First-principles data

Calculations on tetragonal Ag1 Al1 Mg2 Se4 in No. 121 with PBEsol yield an electron effective mass m* of 0.16 m0.
With r2SCAN, we obtain for Sr2ZnPbTe4 in P2/m an electron effective mass m* of 0.30 m0.
Calculations on cubic Ca3 Se4 Sn1 in No. 221 with PBEsol (remark: doubtful: the gap is so narrow that the bands may be inverted) yield an electron effective mass m* of 0.06 m0.
With TM, we obtain for rhombohedral H2 Hf1 Se1 in No. 160 an electron effective mass m* of 0.31 m0.
With optPBE-vdW, we obtain for trigonal Hf1 S5 Se1 Sn2 in No. 156 an electron effective mass m* of 0.49 m0.
Calculations on Cs2ZnPbCl6 in Fm-3m with r2SCAN yield an electron effective mass m* of 0.35 m0.
Calculations on monoclinic As1 Au2 P1 Se8 in No. 5 with vdW-DF2 yield an electron effective mass m* of 0.69 m0.
Calculations on monoclinic Al1 P1 S3 in No. 12 with r2SCAN+D3(BJ) (remark: doubtful) yield an electron effective mass m* of 0.39 m0.
With PBEsol, we obtain for GaB4P4Sb in I-4 an electron effective mass m* of 0.31 m0.
With PBEsol, we obtain for Cd2SnGeP4 in I-4 an electron effective mass m* of 0.06 m0.
Calculations on Ca3Sn2GeTe6 in P1 with AM05 (remark: doubtful) yield an electron effective mass m* of 0.17 m0.
Calculations on NaCaAsO4 in I-4 with PBEsol yield an electron effective mass m* of 0.53 m0.
With r2SCAN, we obtain for rhombohedral Ag3 Rb3 Sb2 in No. 166 an electron effective mass m* of 0.34 m0.
Calculations on trigonal Bi1 O6 Sb1 Sr1 in No. 149 with PBEsol yield an electron effective mass m* of 0.43 m0.
Calculations on monoclinic I5 In1 K2 in No. 5 with mBEEF yield an electron effective mass m* of 0.62 m0.
Calculations on orthorhombic S1 Se1 Sn1 Sr1 in No. 25 with WC (remark: doubtful: the gap is so narrow that the bands may be inverted) yield an electron effective mass m* of 0.23 m0.
With r2SCAN, we obtain for rhombohedral Cu1 N1 O3 in No. 167 an electron effective mass m* of 1.38 m0.
With PBEsol, we obtain for MgZn7S5Se3 in P3m1 an electron effective mass m* of 0.15 m0.
With r2SCAN+D3(BJ), we obtain for tetragonal Ag1 Cs1 O4 Os1 in No. 82 an electron effective mass m* of 0.98 m0.
Calculations on BiAsTe3 in Cm with rVV10 yield an electron effective mass m* of 0.18 m0.
Calculations on monoclinic Ca1 Ga1 O5 Ta1 in No. 15 with r2SCAN yield an electron effective mass m* of 0.79 m0.
With PBEsol+D3, we obtain for hexagonal C1 F1 Na1 O3 Sr1 in No. 187 an electron effective mass m* of 0.67 m0.
With WC, we obtain for hexagonal As1 Ba1 Li1 in No. 194 (remark: doubtful) an electron effective mass m* of 0.36 m0.
With r2SCAN, we obtain for orthorhombic Cd2 O3 Sr1 in No. 71 an electron effective mass m* of 0.23 m0.